{"formula": "bixbyite In2O3", "sg": "Ia-3", "case": "Mg on In's site next to a vacancy of O, charge +2, spin 1/2, on the In site with 6 O at a mean 2.19 Å, about C1 symmetry, nucleus: In with 6 O at 2.17 to 2.19 Å, 3.68 Å from the atom with the most spin", "xc": "HSE06", "remark": "the isotropic part lacks core polarization", "isotropic hyperfine coupling constant a_iso for ¹¹⁵In [MHz]": -47.8, "¹¹⁵In anisotropic HF coupling A_aniso (A∥ = A_iso + 2A_aniso) [MHz]": -0.95}